First-principles data

Ga<sub>4</sub>GeBiAs<sub>2</sub> (space group Pmm2, No. 25) by DFT-r2SCAN → volume 24.8 Å³ per atom
CsNi<sub>2</sub>As<sub>2</sub> (space group I4/mmm, No. 139) by r2SCAN+rVV10 → density 5.96 g/cm³, cohesive energy 3.80 eV/atom, states at Fermi level 0.482 per eV per atom
La2RuPtAl2 (space group Pmc21) by DFT-r2SCAN → bulk modulus 91 GPa
double perovskite strontium nickel tungstate (space group I4/m, No. 87) by DFT-r2SCAN → shear modulus 60 GPa, Young's modulus 160 GPa
Hf<sub>3</sub>CrC<sub>3</sub> (space group Cm, No. 8) by DFT-r2SCAN → bulk modulus 178 GPa
ditin trioxide (space group Iba2, No. 45) by r2SCAN+rVV10 → bulk modulus 41 GPa
AlZr3N2 (space group P63/mmc) by DFT-r2SCAN → calculated band gap 0.00 eV
Ac4O5Te (space group P-3m1) by DFT-r2SCAN → density 8.62 g/cm³, energy above competing phases 74 meV/atom, cohesive energy 6.43 eV/atom
boron nitride (space group P-62c, No. 190) by r2SCAN+rVV10 → formation energy -1.40 eV per atom [experiment: BN (phase not stated): formation enthalpy = -60.7 kcal/mol (powder, 298 K, combustion calorimetry)]
LiCoP (space group P-62m), face: (0 0 1) by r2SCAN+rVV10 → mean surface energy of the equilibrium shape 1.57 J/m², share of the equilibrium shape on its main form of face 56 %, flatness of the equilibrium shape 1.26, elongation of the equilibrium shape 1, sphericity of the equilibrium shape 0.95, formation energy of a 5 nm particle -0.407 eV per atom
ordered Mg<sub>0.5</sub>Hg<sub>0.5</sub>In<sub>2</sub>Se<sub>4</sub> (space group P-4, No. 81) by r2SCAN+rVV10 → formation energy -0.74 eV per atom
Ba<sub>8</sub>SiO<sub>6</sub> (space group I4/mmm, No. 139), (0 0 1) face, slab: large by RPBE → adsorption energy of C by RPBE 2.83 eV
La<sub>3</sub>Bi<sub>5</sub>O<sub>8</sub>I<sub>8</sub> (space group Cmm2, No. 35) by DD-RSH-CAM with spin-orbit coupling → calculated excess of the least direct gap over the band gap by DD-RSH-CAM 0.01 eV
Co15Au5N4 (space group P-3m1) by DFT-r2SCAN → shear modulus 87 GPa, Young's modulus 227 GPa
Na2Y2Hg3 (space group I4/mmm) by r2SCAN+rVV10 → formation energy -0.40 eV per atom
BaPbS<sub>4</sub> (space group I4, No. 79), (1 1 0) face by DFT-r2SCAN → surface energy 0.49 J/m²